| crystal | space group | case | theory | a [angstrom] | lattice parameter c [angstrom] | average distance from the impurity site to the 6 nearest atoms [angstrom] | ΔV/V (per-atom volumes) [%] |
|---|---|---|---|---|---|---|---|
| hexagonal Hf4SnC2Se | P-6m2 | substitutional S on the Se site, 1-in-4 replacement | r2SCAN | 3.381 | 13.33 | 2.708 | -0.745 |